First-principles data

Within r2SCAN, intermetallic Pd6Ga6AlCd2 in R-3 is found to have an energy of mixing from Pd2Ga2Al and Pd2Ga2Cd in the P-3m1 structure of -2.325 meV/atom.